DFT results

1. IrRh2Al8 in P1, neutral Rh-on-Al antisite (site 2 of 8), 33-atom cell: AM05 DOS near E$_{F}$ (about ±0.4 eV) 0.322 states/eV per atom
2. chalcopyrite CdSnP2 in I-42d, Er substituting for Sn, 1 in 8: DFT-HSE06 (remark: doubtful) calculated widest gap in the density of states around E$_{F}$ 1.384 eV, net μ$_{spin}$ per cell 2.75 μ_B, largest single-site spin moment (m$_{max}$) 2.969 μ_B [experiment: undoped CdSnP2 (I-42d): band gap = 1.2 eV]
3. Al3 As5 Ga3 P1 in P1, neutral vacancy on the gallium sublattice (V$_{\mathrm{Ga}}$) (site 2 of 3), 24-atom cell: DFT-PBEsol (remark: doubtful) net μ$_{spin}$ per cell 0.217 μ_B, largest single-site spin moment (m$_{max}$) 0.056 μ_B
4. Ba1 In2 Ir1 Pd1 in P4/nmm, (100) surface plane, 9.3 Å film: r2SCAN+SOC (remark: doubtful: it includes the strain energy of another functional's geometry) E$_{surf}$ 0.82 J/m2